Calculated properties

orthorhombic Fe5AlSi4(010) in Immm, No. 71 / RPBE / RPBE adsorption energy of H -0.11 eV / ΔE_CH3* (RPBE) 1.02 eV / ΔE_H* − ΔE_CH3* from RPBE -1.13 eV
cubic ThUAl4(111) in F-43m, No. 216 / RPBE / RPBE adsorption energy of H -0.34 eV